First-principles data

- TlVO3 (space group Pbcm): DFT-r2SCAN (remark: without LO-TO splitting) ω_max(Γ) 977 cm-1
- hexagonal NbTa2HfN4 (space group P-6m2), ε_biax = +3.6% in the (0001) plane: WC electronic density of states near the Fermi level (within about 0.2 eV) 0.307 states/eV per atom
- CdZn2S3 (space group P3m1), +1.6% biaxial strain in the (0001) plane: DFT-PBEsol orientationally averaged effective hole mass (harmonic average) 0.437 m_0, elastic strain energy 3.783 meV/atom, avg. in-plane stress (+ = tension) 1.948 GPa
- orthorhombic ZnNaHBr2 (space group Pmmm), at p = 10 GPa: DFT-PBEsol longest Na bond length in the first coordination shell 2.907 Å, relative volume variation -16.05 %
- Fe8Co7Ni (space group P4/mmm), -2% biaxial strain in the (001) plane: DFT-PBE ε_zz (z normal to the (001) plane) 2.972 %
- cubic AgW3 (space group Pm-3m): PET-OMAD-S (machine-learned potential) E_f 0.56 eV/atom
- monoclinic HfY2SiO7 (space group Cm): DFT-PBE electron effective mass 0.48 m_0
- monoclinic Nb2O2F3 (space group C2/c), ε_biax = +2% in the (001) plane: DFT-PBE (remark: doubtful) electronic density of states near the Fermi level (within about 0.4 eV) 0.396 states/eV per atom
- tetragonal PbSnSr2O6 (space group P4/mmm), at p = 2 GPa: DFT-r2SCAN average volume per atom 14.1 Å³/atom
- monoclinic Sn3MoS8 (space group Pm): DFT (LDA) (remark: doubtful: it includes the strain energy of another functional's geometry) E_f -0.52 eV/atom
- trigonal GaIn3N3As (space group P3m1), ε_biax = +2% in the (11-20) plane: DFT-PBEsol ε_zz (z normal to the (11-20) plane) -2.054 %
- ordered InSe0.5S0.5, atomically thin sheet, +4.8% uniaxial strain along the shortest lattice vector: DFT-PBE theoretical smallest valence-to-conduction band gap at the same k-point 1.354 eV
- trigonal PtCoFe (space group P3m1): DFT (LDA) magnetization M 1.53 μB/atom
- rhombohedral Hf5CN4 (space group R-3m), -3.6% biaxial strain parallel to (0001), zero out-of-plane strain: MS2 electronic density of states near the Fermi level (within about 0.2 eV) 0.262 states/eV per atom
- monoclinic ordered Sn0.2Ge0.2Si0.6 (space group Cm): PET-OMat-S (machine-learned potential) Voigt–Reuss–Hill shear modulus 43.75 GPa, isotropic Young's modulus in the Voigt–Reuss–Hill (VRH) scheme 107.5 GPa
- monoclinic NbAlO4, under uniaxial strain of +2.4% in the [100] direction: LAK elastic strain energy 4.395 meV/atom, uniaxial stress (tension positive) 5.064 GPa
- monoclinic Cr2CuO3 (space group C2/m): DFT-r2SCAN (remark: doubtful: it includes the strain energy of another functional's geometry) E_f -1.56 eV/atom
- cubic SrSeO4 (space group F-43m), lattice parameters set to BaSeO4 values: DFT-PBEsol theoretical band gap 2.97 eV
- cubic Bi2Pt3Se2 (space group I213), under uniaxial strain of -1% in the [110] direction: SevenNet-0 (machine-learned potential) average volume per atom 23.0 Å³/atom
- tetragonal ordered In0.625Sc0.375N (space group P-42m): DFT-PBEsol theoretical smallest valence-to-conduction band gap at the same k-point 1.181 eV
- orthorhombic Pb5Ir3Gd2 (space group Cmc21): PBE+U lattice parameter a 4.516 Å, lattice parameter b 27.82 Å, unit-cell parameter c 7.556 Å
- trigonal Cd2HgTe3 (space group P3m1), lattice parameters set to HgZn2Te3 values: mBJ theoretical smallest valence-to-conduction band gap at the same k-point 1.208 eV
- WSSe, atomically thin sheet, ε_biax = -0.8% in plane: DFT-PBEsol (remark: doubtful) electron affinity (EA) 3.98 eV
- rhombohedral Al3AuHf2 (space group R-3m): revTPSS electronic density of states near the Fermi level (within about 0.2 eV) 0.675 states/eV per atom